Q: What does DD-RSH-CAM with spin-orbit coupling give for BiAl₇Si₁₆O₄₂(O₂)₃ [P1]?
A: The computed band gap is 6.37 eV.

Task: estimate the HSEsol result for SrMg₁₅Te₈S₈ [C2].
Answer: computed band gap 3.16 eV